zinc-blende GaP (space group F-43m), As on Ga's site, in its lowest form at each charge / DFT-r2SCAN (remark: the same atoms are lower as another defect; not checked against measurements) / trace of the relaxation volume tensor for q = +2, EF at the VBM 5.0 Å³ / relaxation volume ΔV_rel of the +2 charge state, Fermi energy at the conduction band edge -1.1 Å³ / rate of change of the formation energy with equibiaxial tensile strain in (001), charge +2, Fermi level at the top of the valence band -32 meV/% / strain sensitivity of the charged-state formation energy at the VBM, q = +2, uniaxial tensile stress along [110], signed per unit tensile strain -16 meV/%
atomic P on the Cu(100) surface, 1.7 P atoms/nm², most stable site / rev-vdW-DF2 (remark: this method missed its lab check on pure metals) / binding energy of P to the surface with respect to gaseous PH3 minus 3/2 H2 (negative when exothermic) -1.14 eV
HfSiO4 (amorphous), reaction Hf-O + H2S → Hf-SH + H-O of one molecule with one Hf-O bond, for one 2.07 Å Hf–O linkage taken as typical, its attacked Hf having 6 bonds to O and its outgoing O having 1 to Si and 2 to Hf, at 100° and 141° to the linkage / rev-vdW-DF2 on r2SCAN+rVV10 geometries (remark: not checked against measurements; a learned potential made the glass; the search is unsure in glasses with a metal) / reactant complex energy with respect to the isolated molecule and the empty glass 1.26 eV
initially bare hexagonal La2O3(0001) after adsorption of 0.8 HF per nm², reaction HF(g) → HF(surface, split or whole), surface area of 1.20 nm² per cell / rev-vdW-DF2//r2SCAN+rVV10 (remark: not checked against measurements; a rebuilt layer, which a real surface needn't reach) / average reaction energy from zero to this coverage -1.51 eV
ordered Hf0.5Zr0.5O2 (space group Pc, no. 7), W_Hf defect, polar orthorhombic phase, Hf and Zr in alternate (001) planes, charge -2, spin 1, about C1 symmetry, nucleus: Zr with 7 O at 2.06 to 2.33 Å and 1 W at 2.87 Å, 2.87 Å from the atom with the most spin / PBEsol on HSE06 geometries (remark: this charge is never the stable one) / ∫(ρ↑ − ρ↓) dV over the atom's Voronoi cell -0.038 electrons
bare ZrN(100), etch step CHF3(g) → CHF2 (on 2 Zr) + F (on 1 Zr) (CHF3 breaking its C-F bond), 1.36 nm² cell / r2SCAN+rVV10 (remark: its electronic state is in doubt) / Bader charge of the reacting Zr atom at the transition state 2.15 e / Bader charge of the reacting N atom at the transition state -1.90 e / Bader charge of the reacting C atom at the transition state 1.54 e / Bader charge of the reacting F atom at the transition state -0.64 e
a Ga vacancy near the interface of SiO2 on the polar faces of Al0.25Ga0.75N, 5.8 Å into the Al0.25Ga0.75N from interface 1, the metal face, (0001), of Al0.25Ga0.75N against SiO2, at a site bonded to 4 N / DFT-HSE06 (remark: one site in one model; this method missed its lab check) / Fermi-contact term A_iso for N-14, atom of highest spin density, q = -2 37.7 MHz
a-SnO2 with interstitial H, charge -1, H coordinated by 2 Sn (1.86 Å, 1.92 Å), nearest-neighbour O of H at 2.36 Å / DFT-r2SCAN (remark: a learned potential made the glass; this method's wavenumbers just missed their lab check) / highest-frequency H vibrational mode (harmonic) 1464 cm-1 / Bader charge of the hydrogen atom -0.41 e
CdS (space group P63mc), wurtzite structure, in shear on (0001) along [1-100], other stresses relaxed / DFT-r2SCAN / interatomic distance of the most elongated Cd-S neighbor pair at 17.5% applied shear strain 2.573 Å / interatomic distance of the most elongated Cd-S neighbor pair at 21% applied shear strain 2.587 Å / interatomic distance of the most elongated Cd-S neighbor pair at 24.5% applied shear strain 2.606 Å / interatomic distance of the most elongated Cd-S neighbor pair at 28% applied shear strain 2.632 Å / interatomic distance of the most elongated Cd-S neighbor pair at 31.5% applied shear strain 2.672 Å / interatomic distance of the most elongated Cd-S neighbor pair at 35% applied shear strain 2.749 Å
tetragonal strontium titanium trioxide, Cr_Ti defect, total magnetic moment 0 μB for q = +2 and 1 μB for q = +1 / DFT-HSE06 (remark: the same atoms are lower as another defect; depends on the cell's size; may include a distortion of the host itself; such barriers missed their lab check, and real ones can be far lower) / classical activation energy for electron capture at charge +2, from the CC diagram 0.82 eV / Marcus activation energy for electron capture by the defect in charge state +2 0.83 eV / classical hole-capture energy barrier from the crossing of the configuration-coordinate curves, initial charge +1 0.04 eV / Marcus activation energy for hole capture by the defect in charge state +1 0.04 eV
monoclinic zirconium(IV) oxide (space group P21/c, no. 14), (Sc_Zr–Sc_Zr) defect complex, charge state 0 / DFT-r2SCAN (remark: such values missed their lab check) / initial-state ΔEB(O 1s), defective minus perfect crystal, for a single atom 3.0 Å from the defect centre (lower signed value of 2 site types there) -0.35 eV / O 1s BE shift vs. defect-free bulk in the initial-state approximation (single atom 3.0 Å from the defect centre, higher-valued of 2 environments at this distance) -0.16 eV / O 1s XPS binding energy shift from the pristine host (initial-state approximation, one atom 3.2 Å away from the defect center) -0.14 eV / O 1s XPS binding energy shift from the pristine host (initial-state approximation, one atom 3.7 Å away from the defect center) -0.11 eV / O 1s XPS binding energy shift from the pristine host (initial-state approximation, one atom 3.9 Å away from the defect center) -0.15 eV / O 1s XPS binding energy shift from the pristine host (initial-state approximation, one atom 4.0 Å away from the defect center) 0.02 eV
the reaction Ru(CH2CHCH2)2(cod)* + O* → Ru(CH2CHCH2)2* + cyclo[CH(O)CH2CH2CHCHCH2CH2CH]* on Ru(0001) precovered with 7.5 O per nm², 1.59 nm² cell, cod: 1,5-cyclooctadiene / harmonic transition-state theory on rev-vdW-DF2 (remark: this method missed its lab check on clean surfaces' barriers; only an estimate, as no saddle converged; may be too fast, as any rise to the separated fragments isn't counted) / base-10 logarithm of the per-site forward rate constant in s⁻¹ at 200 °C and unit coverages -22.8 / base-10 logarithm of the per-site forward rate constant in s⁻¹ at 300 °C and unit coverages -16.2 / base-10 logarithm of the per-site forward rate constant in s⁻¹ at 400 °C and unit coverages -11.6
fluorinated wurtzite ZnO(0001) with 5.6 bridging F per nm², etch step *ZnF2 + HF(g) → *ZnF2-F + H (on 1 O), where F is shared with Zn and Zn (HF splitting its H-F bond), simulation cell of 1.08 nm² / r2SCAN+rVV10 (remark: the polar slab has an unscreened field) / Δμ⊥ per cell (outward positive, post-step minus pre-step surface, any gas product gone) -0.06 e Å
the reaction cyclo[C(CH3)CH(O)CHCHCH]* → (MeCp)* + O* on Ir(100) / RPBE//rev-vdW-DF2 (remark: not checked against measurements) / ΔrE for separately adsorbed species -0.81 eV
a shorted capacitor of tetragonal (P4mm) PbTiO3 (001) between Ni-ended NiAl(001) electrodes, 16 cation planes thick, ending in TiO2 below and PbO above, CsCl-type NiAl strained to fit the film, abrupt single-domain model, polarized away from the top interface / r2SCAN+rVV10 (remark: not checked against measurements) / out-of-plane strain εzz in the middle of the film (vs. bulk at the same in-plane lattice constants) -3.1 % / mean bulk cation–anion polar displacement along the out-of-plane direction 0.41 Å
transition state for the gas-phase ligand-exchange reaction SiH2(CH3)2 + AlH3 → SiH3CH3 + AlH2(CH3), on the singlet potential energy surface / ωB97X-D3(BJ) / absolute frequency of the imaginary mode 298 cm-1 / additional inter-reactant Si–Al bond distance 2.63 Å / Mayer bond order of the additional Si–Al bond between the two reactants 0.32 / net Hirshfeld charge on the first reactant moiety 0.07 e
SiO2/Si0.75Ge0.25(110) system with the in-plane lattice parameter fixed to that of Si, O atom (bonded to 2 Si at 1.61 to 1.68 Å with an angle of 140°; 3.3 Å from the defect's centre; 0.8 Å into the amorphous SiO2 from the interface) at a Si dangling bond (backed by three Si, a centre of the Pb family) (charge -1; 0.5 Å into the Si0.75Ge0.25 from the interface) in a stack / r2SCAN ΔSCF on HSE06 geometries (remark: atoms' shifts narrowly missed their lab check; one small model of the interface) / O 1s core-level shift relative to the same atom in the defect-free structure -0.54 eV
H loss from cyclo[CCCH2CHCHCHCHCH]* to the surface, giving cyclo[CCCH2CHCCHCHCH]* + H*, on Rh(100) / rev-vdW-DF2 / transition-state C–H bond length for the bond being broken 1.62 Å / ν‡ (magnitude of the imaginary frequency, fixed slab) 805 cm-1 / net adsorbate charge at the transition state from Bader analysis -0.51 e / zero-point vibrational energy correction to the forward reaction barrier -0.15 eV
amorphous InGaZnO_x (In/Ga/Zn molar ratio 4/1/1), O atom (bonded to 3 In and 1 Zn at 1.94 to 2.22 Å), pristine structure from quench run 5 / DFT-r2SCAN (remark: such values missed their lab check; a learned potential made the glass; the sign means little, as η is near 1) / oxygen-17 quadrupolar coupling C_Q 1.36 MHz / quadrupolar asymmetry parameter ηQ 0.94
bare Si(100) p(2×2) surface with tilted dimers, Mo atom (in Cl3Mo; bonded to 3 Cl, and to 3 Si of the surface) of reacted MoCl5 (split into Cl3Mo (on Si) and 2 × Cl (on Si)), surface coverage 0.85 nm⁻² / r2SCAN ΔSCF on r2SCAN+rVV10 geometries (remark: its lab check passed, but had no case like this; its calibration, in a metal, may not carry over; other products may be lower; about the mean of a spin-split line; less sure for a transition metal in a compound) / Mo 3d5/2 BE (vs. E_vac of the adsorbate-free surface, one-point calibration to experiment) 233.32 eV
one niobium atom incorporated on the cobalt sublattice of CoSi at 0.1 Å below the Co/Si-terminated (100) face / rev-vdW-DF2 (remark: this method missed its lab check on pure metals) / segregation energy relative to the equivalent site 4.3 Å below the surface (negative if this site is favored) -1.42 eV
Al3O3N (amorphous), reaction Al-O + HBr → Al-Br + H-O of one molecule with one Al-O bond, one site chosen for a low TS energy: bond length 1.74 Å, Al under attack bound to 2 O and 2 N, departing O bound to 3 Al at 90° and 124° from the bond / PBE0-D3(BJ) on r2SCAN+rVV10 geometries (remark: a learned potential made the glass; the molecule falls apart with no barrier; the attacked bond doesn't fully break) / calculated Eg(Γ) of the product cell 5.37 eV
bare (001) surface of C54-TiSi2, surface Ti atom (bonded to 8 Si, and to N of the adsorbate; 0.1 Å above the adsorbate-free surface's top heavy atom) beside intact adsorbed W(NtBu)2(NMe2)2, surface coverage 0.64 nm⁻² / RPBE ΔSCF on r2SCAN+rVV10 geometries (remark: its lab check passed, but had no case like this; the thin slab distorts; the surface is metastable, as it has a lower form; partly dissociated, with a bond stretched by over 18%; its calibration, in a metal, may not carry over; a bond of the surface opens) / Ti 2p3/2 core-level binding energy (CLBE, Fermi-level reference, aligned to one measured peak) 454.05 eV
amorphous In-Ga oxide (In:Ga = 3:1), Ga atom (bonded to 4 O; 3.72 Å from the defect) at an O vacancy (charge 0; the missing O was bonded to 3 In and 1 Ga; nearest metals Ga at 1.6 Å, In at 2.0 Å, In at 2.3 Å, In at 2.7 Å and Ga at 3.4 Å) / DFT-r2SCAN (remark: such values missed their lab check; a learned potential made the glass; it may ionize in a larger cell; the sign means little, as η is near 1) / C_Q(⁷¹Ga) -9.6 MHz / quadrupolar asymmetry parameter ηQ 0.98